When CuAg2C3N3S3 (Cm) (+2.4% biaxial strain in the (001) plane) is calculated with GGA-PBEsol, the computed band gap is 1.92 eV.
When CaWS4 (I41/a) is calculated with PET-MAD-S 1.6 (machine-learned potential), the V/N is 24.1 A^3/atom.